{"formula": "V2CrMo3Mn6", "sg": "I4mm, No. 107", "xc": "r2SCAN", "remark": "doubtful: the cells may be in different spin or electronic states, so their differences needn't come from the stated change", "volume [Å3/atom]": 12}
{"formula": "ZrSc2Sn", "sg": "P4/mmm, No. 123", "xc": "rMS-RPBEl", "volume [Å3/atom]": 23}
{"formula": "CsCaHClF", "sg": "Pmmm, No. 47", "xc": "LDA", "volume [Å3/atom]": 22}
{"formula": "ordered Hf0.2Zr0.8Zn", "sg": "P4/mmm, No. 123", "xc": "PBEsol", "volume [Å3/atom]": 18}
{"formula": "Zr2N2O", "sg": "C2/m", "xc": "PBEsol", "volume [Å3/atom]": 14}
{"formula": "HfZr4In", "sg": "P2/m", "xc": "HSE06", "volume [Å3/atom]": 23}
{"formula": "CaZnSiGeN4", "sg": "I-4", "xc": "r2SCAN", "volume [Å3/atom]": 12}
{"formula": "Hf2N2Se", "sg": "Immm, No. 71", "xc": "r2SCAN", "volume [Å3/atom]": 17}
{"formula": "BiSb3Se4Te2", "sg": "Cm, No. 8", "xc": "r2SCAN+D3(BJ)", "volume [Å3/atom]": 30}
{"formula": "TiTaNi2Si4", "sg": "Pmm2, No. 25", "xc": "LDA", "volume [Å3/atom]": 13}
{"formula": "Tl2CdSe2", "sg": "Pbam, No. 55", "xc": "HSE06", "volume [Å3/atom]": 33}
{"formula": "Mn11FePt4Pd2Ni2", "sg": "I4mm, No. 107", "xc": "PBEsol", "remark": "doubtful", "volume [Å3/atom]": 13}
{"formula": "WSnS4", "sg": "Cm", "xc": "r2SCAN+rVV10", "volume [Å3/atom]": 21}
{"formula": "MnFe2PtCo2", "sg": "P2/m, No. 10", "xc": "r2SCAN", "volume [Å3/atom]": 13}
{"formula": "TaVCo", "sg": "Ima2", "xc": "r2SCAN", "volume [Å3/atom]": 14}
{"formula": "In5Sb2PS3", "sg": "Pmm2", "xc": "PET-OMat-S (machine-learned potential)", "volume [Å3/atom]": 33}